MgAg6Zn6 (Immm) by DFT (r2SCAN) → mean Bader charge (Mg) 1.58 e, mean Bader charge (Ag) -0.37 e, mean Bader charge (Zn) 0.10 e